DFT results

o-hafnium oxide (Pca2<sub>1</sub>), Y<sub>Hf</sub>–H<sub>i</sub> pair, charge +1, spin 1/2, about C1 symmetry, nucleus: Hf with 7 O at 2.05 to 2.22 Å, 2.15 Å from the atom with the most spin by PBEsol on HSE06 geometries (remark: the electron may be partly the host's own) -> net spin on the atom (in its Voronoi cell) -0.011 electrons
c-silicon, Pt<sub>Si</sub>–Se<sub>Si</sub> pair, charge 0, spin 1, about C3v symmetry, nucleus: Si with 3 Si at 2.34 to 2.36 Å and 1 Se at 2.42 Å, 3.92 Å from the atom with the most spin, mean of 3 alike by DD-PBE0 on HSE06 geometries (remark: the ground state is unsure; sensitive to the k-mesh) -> net spin on the atom (in its Voronoi cell) 0.018 electrons
wurtzite gallium nitride, B<sub>Ga</sub>–P<sub>N</sub> pair, charge +1, spin 1/2, about Cs symmetry, nucleus: P with 1 B at 2.15 Å and 3 Ga at 2.25 to 2.26 Å, part of the defect and with the most spin by DD-PBE0 on HSE06 geometries (remark: this charge is never the stable one) -> net spin on the atom (in its Voronoi cell) 0.336 electrons
hafnon (hafnium silicate), N<sub>O</sub>–Si<sub>Hf</sub> pair, charge 0, spin 1/2, about Cs symmetry, nucleus: Si with 3 O at 1.63 to 1.64 Å and 1 N at 1.78 Å, 1.78 Å from the atom with the most spin by r²SCAN on HSE06 geometries -> net spin on the atom (in its Voronoi cell) 0.009 electrons
beta-silicon nitride, Ir<sub>i</sub> center, charge +2, spin 1/2, about Ci symmetry, nucleus: Ir with 6 N at 2.26 to 2.54 Å, part of the defect and with the most spin by HSE06 hybrid DFT -> net spin on the atom (in its Voronoi cell) 0.741 electrons, net s spin on the atom (in its PAW sphere) 0.108 electrons, net p spin on the atom (in its PAW sphere) 0.003 electrons, net d spin on the atom (in its PAW sphere) 0.708 electrons
cubic yttrium oxide (Ia-3), N<sub>O</sub>–N<sub>O</sub> pair, charge -1, spin 1/2, about C2 symmetry, nucleus: Y with 2 N at 2.25 to 2.26 Å and 4 O at 2.30 to 2.35 Å, 2.25 Å from the atom with the most spin by PBEsol on HSE06 geometries (remark: this charge is never the stable one) -> net spin on the atom (in its Voronoi cell) -0.013 electrons
quartz-type germanium dioxide, F<sub>O</sub>–Y<sub>Ge</sub> pair, charge +1, spin 1/2, about C1 symmetry, nucleus: F with 1 Ge at 1.82 Å and 1 Y at 2.19 Å, part of the defect, 2.94 Å from the atom with the most spin by PBEsol on HSE06 geometries -> net spin on the atom (in its Voronoi cell) -0.001 electrons
carbon (C) (Fd-3m), Ni<sub>C</sub> center, charge +1, spin 1/2, about C2v symmetry, nucleus: C with 3 C at 1.51 to 1.52 Å and 1 Ni at 1.78 Å, 1.78 Å from the atom with the most spin, mean of 2 alike by r²SCAN on HSE06 geometries -> net spin on the atom (in its Voronoi cell) -0.004 electrons